Simulation summary

At the PBE level, cubic Mg3ZnO4 (P-43m) (remark: doubtful: it includes the strain energy of another functional's geometry) shows a ΔE_mix vs. F-43m ZnO and F-43m MgO of -9.977 meV atom⁻¹.
At the r²SCAN level, tetragonal MgZnO2 (P-4m2) shows a ΔE_mix vs. F-43m ZnO and F-43m MgO of -11.73 meV atom⁻¹.